Calculated properties

Q: What does revPBE+SOC give for rock-salt ZrN (Fm-3m) (+2% biaxial strain in the (001) plane)?
A: The density of states within about 0.2 eV of the Fermi level is 0.354 states/eV per atom and the mean Fermi velocity is 9.591 10⁵ m/s.

Q: What does DFT-PBE give for Ag1 Au3 Cd3 Co1 (P4mm, no. 99) (-2.4% strain along the [001] axis, no transverse cell relaxation)?
A: The density of states within about 0.2 eV of the Fermi level is 0.552 states/eV per atom, the spin polarisation near the Fermi level is -47.11 %, the largest spin moment on one atom is 1.450 μB, the energy relative to the unstrained cell is 4.273 meV/atom and the uniaxial stress, positive in tension is -3.060 GPa.

Task: estimate the DFT-PBEsol result for Ge4 Ni3 Ru1 (Pm, no. 6).
Answer: density of states within about 0.2 eV of the Fermi level 0.289 states/eV per atom

Task: estimate the DFT-r2SCAN result for Hf1 Nb1 O4 (P$\bar{4}$m2, no. 115).
Answer: density of states within about 0.2 eV of the Fermi level 0.657 states/eV per atom

Task: estimate the DFT-PBEsol result for F1 Ga1 H2 (P4/mmm, no. 123).
Answer: density of states within about 0.2 eV of the Fermi level 0.061 states/eV per atom

Q: What does optB88-vdW give for C1 Se1 Si2 Te5 (P3m1, no. 156) (remark: doubtful)?
A: The density of states within about 0.2 eV of the Fermi level is 0.154 states/eV per atom.

Task: estimate the r2SCAN+D3(BJ) result for Pb2CGe (Cm).
Answer: density of states within about 0.2 eV of the Fermi level 0.166 states/eV per atom

Task: estimate the DFT-PBEsol result for a sheet of NbW3S8 (+1.2% uniaxial strain along a shortest lattice vector).
Answer: density of states within about 0.2 eV of the Fermi level 0.293 states/eV per atom, energy relative to the unstrained cell 1.515 meV/atom and uniaxial stress, positive in tension 1.535 N/m

Task: estimate the DFT-PBEsol result for SnGe (Imm2).
Answer: density of states within about 0.2 eV of the Fermi level 0.109 states/eV per atom

Q: What does rev-vdW-DF2 give for B1 ScN?
A: The density of states within about 0.2 eV of the Fermi level is 0.022 states/eV per atom.

Q: What does DFT (LDA) give for Al2 Ga2 N3 Sb1 (Pm, no. 6) (biaxially strained by -2.25% in the (001) plane, cell otherwise fixed)?
A: The density of states within about 0.2 eV of the Fermi level is 0.094 states/eV per atom, the energy relative to the unstrained cell is 14.30 meV/atom and the mean in-plane stress, positive in tension is -7.434 GPa.

Q: What does DFT-PBEsol give for Ag2In2Bi (P3m1)?
A: The density of states within about 0.2 eV of the Fermi level is 0.386 states/eV per atom.